Calculated properties

r²SCAN ΔSCF gives a Ga atom (neighbours O at 1.83, 1.84 and 1.91 Å; H at 1.64 Å; nearest metal Zn at 3.16 Å; 1.64 Å from the defect) at interstitial H (charge -1; as H on metal; nearest metals Ga at 1.6 Å, Zn at 1.8 Å, Zn at 3.0 Å, Ga at 3.4 Å and Ga at 3.4 Å) in non-crystalline Ga-Zn oxide of metal composition Ga:Zn = 2:1 (remark: not checked against measurements; a learned potential made the glass; usually not the lowest form at this charge; without the cell's charged background, about 0.2 eV higher per unit of positive charge) a core-level Ga 2p binding-energy shift (relative to its element's mean in the defect-free film) of -0.44 eV. LAK ΔSCF on r²SCAN geometries gives a Ga atom (neighbours O at 1.83, 1.90 and 1.93 Å; H at 1.54 Å; nearest metal Zn at 2.82 Å; 1.54 Å from the defect) at an O vacancy holding one H (charge +1; as H on metal; the missing O was bonded to 1 In and 2 Ga; nearest metals Ga at 1.7 Å, In at 2.7 Å, Ga at 2.9 Å, Ga at 3.0 Å and Zn at 3.1 Å) in amorphous InGaZnO_x (In/Ga/Zn molar ratio 1/2/1) (remark: not checked against measurements; a learned potential made the glass; without the cell's charged background, about 0.2 eV higher per unit of positive charge) a core-level Ga 2p binding-energy shift (relative to its element's mean in the defect-free film) of -0.13 eV. LAK ΔSCF on r²SCAN geometries predicts that a Ga atom (with a share of the trapped electrons; neighbours O at 1.87, 1.90 and 1.90 Å; nearest metal Zn at 2.42 Å; 1.63 Å from the defect) at an O vacancy with one H 3.4 Å away (charge -1; as H on metal; the missing O was bonded to 1 Ga and 3 Zn; the metals nearest to the vacant site are Zn at 1.5 Å, Ga at 1.6 Å, Zn at 2.8 Å, Zn at 3.3 Å and Zn at 3.4 Å) in amorphous InGaZnO_x (In/Ga/Zn molar ratio 1/1/2) (remark: not checked against measurements; a learned potential made the glass; metals trap two of the electrons, and in HSE06 such forms are almost never as stable as charge +1; without the cell's charged background, about 0.2 eV higher per unit of positive charge) has a core-level Ga 2p binding-energy shift (relative to its element's mean in the defect-free film) of -0.76 eV. LAK ΔSCF on r²SCAN geometries gives a Ga atom (with a share of the trapped electrons; neighbours O at 1.89, 1.93 and 1.96 Å; H at 2.13 Å; nearest metal Ga at 2.51 Å; 1.59 Å from the defect) at an O vacancy holding one H (charge -1; as H on metal; the missing O was bonded to 3 Ga; nearest metals Ga at 1.6 Å, Ga at 2.1 Å, Ga at 2.2 Å, Zn at 3.2 Å and Ga at 3.6 Å) in amorphous Ga-Zn oxide (Ga:Zn = 5:1) (remark: not checked against measurements; a learned potential made the glass; metals trap two of the electrons; without the cell's charged background, about 0.2 eV higher per unit of positive charge) a core-level Ga 2p binding-energy shift (relative to its element's mean in the defect-free film) of -0.26 eV.